Relaxed structures from a DFT study of SiCl4 adsorbed on Si-terminated NbSi2(10-12) precovered with 6.5 Br per nm²

They can include metastable forms and reference structures, such as a clean host or a free molecule. Learned potentials proposed many of the starting structures, and made any amorphous part.

A slab (Br10Cl4Nb27Si61), relaxed in rev-vdW-DF2 with the first 45 atoms held:
102
Lattice="14.3393 0 0 -4.658 10.7008 0 0 0 27.5" pbc="T T F"
Si 10.837 1.617 6
Si 6.56 2.243 6.037
Si -0.275 5.184 6
Si 9.787 5.81 6.037
Si 2.952 8.751 6
Si -1.325 9.377 6.037
Si 13.782 0.504 6.487
Si 2.67 4.071 6.487
Si 5.897 7.638 6.487
Nb 8.364 0.541 6.881
Si 4.105 1.081 6.863
Nb 11.592 4.108 6.881
Si 7.332 4.648 6.863
Nb 0.479 7.674 6.881
Si 10.559 8.215 6.863
Nb 0.284 2.986 7.313
Nb 3.511 6.553 7.313
Nb 6.738 10.12 7.313
Nb 1.702 0.082 7.744
Nb 4.929 3.648 7.744
Nb 8.156 7.215 7.744
Si 9.119 3.031 7.763
Si -1.993 6.598 7.763
Si 1.234 10.165 7.763
Si 12.238 1.901 8.138
Si 1.126 5.468 8.138
Si 4.353 9.035 8.138
Si 6.803 2.023 8.588
Si 2.526 2.649 8.626
Si 10.03 5.59 8.588
Si 5.753 6.216 8.626
Si -1.082 9.157 8.588
Si 8.981 9.783 8.626
Si 9.748 0.911 9.076
Si -1.364 4.478 9.076
Si 1.863 8.045 9.076
Nb 4.331 0.947 9.47
Si 0.071 1.487 9.451
Nb 7.558 4.514 9.47
Si 3.298 5.054 9.451
Nb 10.785 8.081 9.47
Si 6.525 8.621 9.451
Nb 10.589 3.393 9.901
Nb -0.523 6.96 9.901
Nb 2.704 10.526 9.901
Nb 12.015 0.495 10.29
Nb 0.896 4.059 10.272
Si 8.304 6.99 10.325
Nb 4.125 7.645 10.34
Si -2.789 10.57 10.323
Si 5.082 3.449 10.351
Si 8.222 2.278 10.721
Si 11.435 5.867 10.705
Si 0.278 9.441 10.684
Si 12.843 3.068 11.137
Si 4.983 10.25 11.118
Si 2.717 2.434 11.241
Si 1.735 6.637 11.198
Si 9.187 9.553 11.204
Si 5.899 5.987 11.269
Si -2.179 8.462 11.741
Si 5.742 1.321 11.773
Si 8.966 4.883 11.753
Nb 0.282 1.389 11.986
Nb 3.464 4.947 12.037
Nb 6.795 8.562 11.962
Si 2.407 8.976 12.012
Si 10.49 1.857 12.106
Si -0.686 5.399 12.158
Nb 3.349 0.225 12.434
Nb 6.617 3.752 12.443
Nb 9.798 7.353 12.422
Nb 11.234 4.355 12.842
Nb 0.049 7.949 12.821
Si 12.332 0.384 12.881
Nb 8.055 0.727 12.869
Si 1.095 3.769 12.87
Si 4.495 8.473 12.977
Si 4.245 2.779 13.149
Si 7.461 6.34 13.095
Si -3.682 9.908 13.128
Si 8.94 3.057 13.494
Si -2.262 6.686 13.499
Si 1.002 10.221 13.507
Si -1.203 2.777 13.75
Si 1.369 5.947 13.825
Si 5.636 10.388 13.946
Br 3.904 6.531 14.363
Br 3.313 1.516 14.93
Br 9.633 8.713 14.902
Br 6.811 5.034 14.962
Br 6.888 0.303 15.339
Br -1.217 7.775 15.298
Br 10.154 3.864 15.354
Br -0.855 2.09 15.914
Br 1.209 5.201 16.015
Br 5.962 9.9 16.145
Cl 4.383 3.992 17.612
Cl 7.486 2.849 18.018
Cl 4.883 0.847 18.566
Si 5.571 2.76 18.716
Cl 5.536 3.345 20.662

A slab (Br10Cl4Nb27Si61), relaxed in rev-vdW-DF2 with the first 45 atoms held:
102
Lattice="14.3393 0 0 -4.658 10.7008 0 0 0 27.5" pbc="T T F"
Si 10.837 1.617 6
Si 6.56 2.243 6.037
Si -0.275 5.184 6
Si 9.787 5.81 6.037
Si 2.952 8.751 6
Si -1.325 9.377 6.037
Si 13.782 0.504 6.487
Si 2.67 4.071 6.487
Si 5.897 7.638 6.487
Nb 8.364 0.541 6.881
Si 4.105 1.081 6.863
Nb 11.592 4.108 6.881
Si 7.332 4.648 6.863
Nb 0.479 7.674 6.881
Si 10.559 8.215 6.863
Nb 0.284 2.986 7.313
Nb 3.511 6.553 7.313
Nb 6.738 10.12 7.313
Nb 1.702 0.082 7.744
Nb 4.929 3.648 7.744
Nb 8.156 7.215 7.744
Si 9.119 3.031 7.763
Si -1.993 6.598 7.763
Si 1.234 10.165 7.763
Si 12.238 1.901 8.138
Si 1.126 5.468 8.138
Si 4.353 9.035 8.138
Si 6.803 2.023 8.588
Si 2.526 2.649 8.626
Si 10.03 5.59 8.588
Si 5.753 6.216 8.626
Si -1.082 9.157 8.588
Si 8.981 9.783 8.626
Si 9.748 0.911 9.076
Si -1.364 4.478 9.076
Si 1.863 8.045 9.076
Nb 4.331 0.947 9.47
Si 0.071 1.487 9.451
Nb 7.558 4.514 9.47
Si 3.298 5.054 9.451
Nb 10.785 8.081 9.47
Si 6.525 8.621 9.451
Nb 10.589 3.393 9.901
Nb -0.523 6.96 9.901
Nb 2.704 10.526 9.901
Nb 12.008 0.493 10.273
Si 5.078 3.423 10.325
Nb 0.898 4.079 10.34
Si 8.323 7.003 10.324
Nb 4.13 7.629 10.29
Si -2.804 10.583 10.347
Si 8.208 2.3 10.706
Si 11.389 5.874 10.687
Si 0.338 9.41 10.719
Si 1.756 6.684 11.118
Si 4.958 10.202 11.138
Si 12.846 3.071 11.201
Si 5.96 5.986 11.206
Si 9.17 9.568 11.24
Si 2.672 2.42 11.266
Si 8.935 4.895 11.743
Si 5.739 1.316 11.751
Si -2.142 8.453 11.772
Nb 0.237 1.381 12.034
Nb 3.569 4.994 11.963
Si -0.821 5.41 12.013
Nb 6.736 8.523 11.987
Si 2.607 8.991 12.106
Si 10.427 1.833 12.159
Nb 3.391 0.183 12.432
Nb 6.571 3.786 12.424
Nb 9.804 7.36 12.436
Nb 8.006 0.788 12.842
Nb 11.163 4.382 12.827
Si 12.207 0.203 12.871
Si 4.447 7.517 12.882
Nb 0.17 7.862 12.87
Si 1.268 4.902 12.974
Si 4.232 2.771 13.093
Si 7.432 6.343 13.13
Si -3.64 9.915 13.142
Si 8.85 3.117 13.501
Si -2.225 6.658 13.513
Si 1.056 10.192 13.49
Si 12.484 2.377 13.831
Si 5.247 9.909 13.751
Si 2.41 6.815 13.947
Br 0.684 2.968 14.357
Br 3.56 1.428 14.935
Br 6.408 5.149 14.903
Br 9.776 8.672 14.938
Br 9.896 4.192 15.304
Br -0.996 7.458 15.348
Br 6.912 0.305 15.354
Br 5.591 9.227 15.917
Br 12.36 1.628 16.023
Br 2.742 6.301 16.14
Cl 5.006 3.245 17.908
Cl 1.756 2.538 18.086
Cl 4.008 0.103 18.363
Si 3.604 2.057 18.791
Cl 3.661 2.331 20.805

A slab (Br10Cl4Nb27Si61), relaxed in rev-vdW-DF2 with the first 45 atoms held:
102
Lattice="14.3393 0 0 -4.658 10.7008 0 0 0 27.5" pbc="T T F"
Si 10.837 1.617 6
Si 6.56 2.243 6.037
Si -0.275 5.184 6
Si 9.787 5.81 6.037
Si 2.952 8.751 6
Si -1.325 9.377 6.037
Si 13.782 0.504 6.487
Si 2.67 4.071 6.487
Si 5.897 7.638 6.487
Nb 8.364 0.541 6.881
Si 4.105 1.081 6.863
Nb 11.592 4.108 6.881
Si 7.332 4.648 6.863
Nb 0.479 7.674 6.881
Si 10.559 8.215 6.863
Nb 0.284 2.986 7.313
Nb 3.511 6.553 7.313
Nb 6.738 10.12 7.313
Nb 1.702 0.082 7.744
Nb 4.929 3.648 7.744
Nb 8.156 7.215 7.744
Si 9.119 3.031 7.763
Si -1.993 6.598 7.763
Si 1.234 10.165 7.763
Si 12.238 1.901 8.138
Si 1.126 5.468 8.138
Si 4.353 9.035 8.138
Si 6.803 2.023 8.588
Si 2.526 2.649 8.626
Si 10.03 5.59 8.588
Si 5.753 6.216 8.626
Si -1.082 9.157 8.588
Si 8.981 9.783 8.626
Si 9.748 0.911 9.076
Si -1.364 4.478 9.076
Si 1.863 8.045 9.076
Nb 4.331 0.947 9.47
Si 0.071 1.487 9.451
Nb 7.558 4.514 9.47
Si 3.298 5.054 9.451
Nb 10.785 8.081 9.47
Si 6.525 8.621 9.451
Nb 10.589 3.393 9.901
Nb -0.523 6.96 9.901
Nb 2.704 10.526 9.901
Nb 12.007 0.491 10.269
Si 5.077 3.423 10.327
Nb 0.898 4.079 10.341
Si 8.323 7.002 10.324
Nb 4.13 7.628 10.29
Si -2.803 10.583 10.349
Si 8.208 2.3 10.705
Si 11.389 5.873 10.687
Si 0.337 9.413 10.717
Si 1.757 6.682 11.117
Si 4.959 10.202 11.136
Si 12.847 3.072 11.199
Si 5.959 5.984 11.206
Si 9.169 9.567 11.239
Si 2.671 2.42 11.269
Si 8.935 4.894 11.745
Si 5.739 1.317 11.752
Si -2.144 8.454 11.77
Nb 0.235 1.381 12.036
Nb 3.567 4.993 11.965
Si -0.821 5.412 12.015
Nb 6.735 8.521 11.986
Si 2.607 8.989 12.105
Si 10.428 1.831 12.158
Nb 3.389 0.185 12.439
Nb 6.572 3.785 12.425
Nb 9.802 7.36 12.437
Nb 8.007 0.787 12.841
Nb 11.164 4.382 12.828
Si 12.208 0.196 12.864
Si 4.446 7.512 12.881
Nb 0.169 7.868 12.861
Si 1.266 4.903 12.978
Si 4.231 2.769 13.099
Si 7.432 6.341 13.13
Si -3.643 9.914 13.144
Si 8.852 3.115 13.503
Si -2.228 6.662 13.512
Si 1.057 10.194 13.487
Si 5.242 9.9 13.748
Si 12.484 2.373 13.818
Si 2.403 6.822 13.945
Br 0.676 2.965 14.366
Br 6.414 5.146 14.906
Br 9.767 8.67 14.938
Br 3.57 1.442 14.968
Br 9.903 4.184 15.306
Br -1.001 7.51 15.321
Br 6.92 0.293 15.352
Br 5.578 9.202 15.911
Br 12.327 1.565 15.987
Br 2.72 6.331 16.145
Cl -0.712 4.563 17.783
Cl 10.969 6.524 18.142
Si -1.566 5.999 18.941
Cl -0.36 7.641 19.009
Cl -1.849 5.285 20.824

A slab (Br10Cl4Nb27Si61), relaxed in rev-vdW-DF2 with the first 45 atoms held:
102
Lattice="14.3393 0 0 -4.658 10.7008 0 0 0 27.5" pbc="T T F"
Si 10.837 1.617 6
Si 6.56 2.243 6.037
Si -0.275 5.184 6
Si 9.787 5.81 6.037
Si 2.952 8.751 6
Si -1.325 9.377 6.037
Si 13.782 0.504 6.487
Si 2.67 4.071 6.487
Si 5.897 7.638 6.487
Nb 8.364 0.541 6.881
Si 4.105 1.081 6.863
Nb 11.592 4.108 6.881
Si 7.332 4.648 6.863
Nb 0.479 7.674 6.881
Si 10.559 8.215 6.863
Nb 0.284 2.986 7.313
Nb 3.511 6.553 7.313
Nb 6.738 10.12 7.313
Nb 1.702 0.082 7.744
Nb 4.929 3.648 7.744
Nb 8.156 7.215 7.744
Si 9.119 3.031 7.763
Si -1.993 6.598 7.763
Si 1.234 10.165 7.763
Si 12.238 1.901 8.138
Si 1.126 5.468 8.138
Si 4.353 9.035 8.138
Si 6.803 2.023 8.588
Si 2.526 2.649 8.626
Si 10.03 5.59 8.588
Si 5.753 6.216 8.626
Si -1.082 9.157 8.588
Si 8.981 9.783 8.626
Si 9.748 0.911 9.076
Si -1.364 4.478 9.076
Si 1.863 8.045 9.076
Nb 4.331 0.947 9.47
Si 0.071 1.487 9.451
Nb 7.558 4.514 9.47
Si 3.298 5.054 9.451
Nb 10.785 8.081 9.47
Si 6.525 8.621 9.451
Nb 10.589 3.393 9.901
Nb -0.523 6.96 9.901
Nb 2.704 10.526 9.901
Nb 12.008 0.492 10.272
Si 5.077 3.422 10.327
Nb 0.898 4.078 10.34
Si 8.323 7.003 10.323
Nb 4.13 7.629 10.29
Si -2.803 10.583 10.35
Si 8.207 2.3 10.706
Si 11.389 5.874 10.684
Si 0.337 9.41 10.719
Si 1.757 6.682 11.117
Si 4.958 10.202 11.138
Si 12.847 3.069 11.198
Si 5.96 5.985 11.206
Si 9.17 9.567 11.24
Si 2.673 2.42 11.27
Si 8.933 4.894 11.742
Si 5.739 1.316 11.754
Si -2.142 8.454 11.772
Nb 0.237 1.381 12.036
Nb 3.569 4.993 11.964
Si -0.82 5.408 12.011
Nb 6.737 8.523 11.986
Si 2.605 8.989 12.103
Si 10.425 1.833 12.157
Nb 3.389 0.184 12.44
Nb 6.571 3.786 12.427
Nb 9.804 7.36 12.434
Nb 8.006 0.786 12.843
Nb 11.163 4.383 12.82
Si 12.207 0.203 12.87
Si 4.448 7.519 12.881
Nb 0.17 7.859 12.868
Si 1.267 4.903 12.975
Si 4.232 2.77 13.101
Si 7.432 6.344 13.13
Si -3.641 9.912 13.143
Si 8.851 3.117 13.503
Si -2.224 6.657 13.508
Si 1.053 10.187 13.487
Si 12.479 2.378 13.826
Si 5.251 9.91 13.752
Si 2.412 6.816 13.946
Br 0.678 2.968 14.36
Br 6.418 5.155 14.904
Br 9.772 8.663 14.937
Br 3.57 1.443 14.969
Br 6.915 0.272 15.345
Br 9.907 4.217 15.287
Br -0.997 7.449 15.345
Br 5.596 9.226 15.921
Br 12.334 1.635 16.018
Br 2.753 6.311 16.139
Cl 5.768 2.925 17.867
Cl 8.889 1.768 18.023
Cl 8.264 4.99 18.594
Si 7.563 3.089 18.823
Cl 7.313 2.692 20.801

A slab (Br10Nb27Si60), relaxed in rev-vdW-DF2 with the first 45 atoms held:
97
Lattice="14.3393 0 0 -4.658 10.7008 0 0 0 27.5" pbc="T T F"
Si 10.837 1.617 6
Si 6.56 2.243 6.037
Si -0.275 5.184 6
Si 9.787 5.81 6.037
Si 2.952 8.751 6
Si -1.325 9.377 6.037
Si 13.782 0.504 6.487
Si 2.67 4.071 6.487
Si 5.897 7.638 6.487
Nb 8.364 0.541 6.881
Si 4.105 1.081 6.863
Nb 11.592 4.108 6.881
Si 7.332 4.648 6.863
Nb 0.479 7.674 6.881
Si 10.559 8.215 6.863
Nb 0.284 2.986 7.313
Nb 3.511 6.553 7.313
Nb 6.738 10.12 7.313
Nb 1.702 0.082 7.744
Nb 4.929 3.648 7.744
Nb 8.156 7.215 7.744
Si 9.119 3.031 7.763
Si -1.993 6.598 7.763
Si 1.234 10.165 7.763
Si 12.238 1.901 8.138
Si 1.126 5.468 8.138
Si 4.353 9.035 8.138
Si 6.803 2.023 8.588
Si 2.526 2.649 8.626
Si 10.03 5.59 8.588
Si 5.753 6.216 8.626
Si -1.082 9.157 8.588
Si 8.981 9.783 8.626
Si 9.748 0.911 9.076
Si -1.364 4.478 9.076
Si 1.863 8.045 9.076
Nb 4.331 0.947 9.47
Si 0.071 1.487 9.451
Nb 7.558 4.514 9.47
Si 3.298 5.054 9.451
Nb 10.785 8.081 9.47
Si 6.525 8.621 9.451
Nb 10.589 3.393 9.901
Nb -0.523 6.96 9.901
Nb 2.704 10.526 9.901
Nb 12.015 0.495 10.289
Si 5.082 3.449 10.35
Nb 0.896 4.059 10.271
Si 8.304 6.99 10.326
Nb 4.125 7.646 10.34
Si -2.789 10.57 10.324
Si 8.222 2.278 10.72
Si 11.434 5.867 10.705
Si 0.277 9.441 10.686
Si 12.843 3.068 11.136
Si 4.983 10.25 11.117
Si 2.716 2.433 11.24
Si 1.735 6.638 11.199
Si 9.187 9.553 11.205
Si 5.899 5.987 11.268
Si -2.178 8.462 11.742
Si 5.743 1.32 11.773
Si 8.966 4.883 11.753
Nb 0.282 1.389 11.986
Nb 3.464 4.948 12.036
Nb 6.796 8.561 11.963
Si 2.407 8.977 12.013
Si 10.491 1.856 12.106
Si -0.686 5.399 12.158
Nb 3.349 0.226 12.436
Nb 6.616 3.752 12.44
Nb 9.798 7.353 12.423
Nb 11.233 4.354 12.841
Nb 0.05 7.949 12.823
Si 12.333 0.383 12.88
Nb 8.055 0.727 12.869
Si 1.095 3.769 12.869
Si 4.495 8.469 12.975
Si 4.244 2.78 13.143
Si 7.459 6.338 13.097
Si -3.681 9.909 13.13
Si 8.94 3.057 13.49
Si -2.262 6.684 13.499
Si 1.002 10.224 13.51
Si -1.205 2.776 13.749
Si 1.368 5.943 13.827
Si 5.637 10.384 13.944
Br 3.905 6.536 14.359
Br 3.318 1.534 14.936
Br 9.635 8.713 14.902
Br 6.801 5.016 14.967
Br 6.889 0.315 15.345
Br -1.217 7.766 15.299
Br 10.15 3.861 15.351
Br -0.861 2.089 15.913
Br 1.226 5.189 16.013
Br 5.97 9.887 16.139
